When trigonal indium gallium arsenide (InGaAs2) [P3m1, No. 156] is calculated with DFT-PBE, the volume is 26.7 Å³ per atom.

When orthorhombic tantalum niobium carbide (Ta2Nb3C5) [Immm, No. 71] is calculated with DFT-r2SCAN, the volume is 11.2 Å³ per atom.

We ran PBE+D3(BJ) on monoclinic Sn3GeO8 [P2/m, No. 10] and found that its volume is 13.1 Å³ per atom.

When CaCu2P2 [I4/mmm] is calculated with DFT-PBEsol, the volume is 15.2 Å³ per atom.

We ran DFT-PBEsol on tetragonal magnesium cadmium telluride (MgCdTe2) [P-4m2, No. 115] and found that its volume is 33.6 Å³ per atom.

When AuNi2Sn [Ama2] is calculated with DFT-PBEsol, the volume is 14.5 Å³ per atom.

When cubic silver germanide (Ag3Ge) [Pm-3m, No. 221] is calculated with MS2, the volume is 16.8 Å³ per atom.

When monoclinic ruthenium iron sulfide (RuFeS4) [P2/m, No. 10] is calculated with DFT (LDA), the volume is 13.8 Å³ per atom.

When monoclinic OsFeSb3As [Pm, No. 6] is calculated with DFT-PBEsol, the volume is 19.2 Å³ per atom.

When trigonal MgMn5S3Se3 [P3m1, No. 156] (under biaxial strain of +1.5% in the (10-10) plane) is calculated with DFT-PBE, the volume is 24.6 Å³ per atom.

When rhombohedral zinc tin oxide (ZnSnO3) [R3m, No. 160] (under biaxial strain of +1.2% in the (0001) plane) is calculated with DFT (LDA), the volume is 11.4 Å³ per atom.

When CsGeI2Br [Pmmm] (+1% biaxial strain in the (001) plane) is calculated with DFT-r2SCAN, the volume is 39.9 Å³ per atom.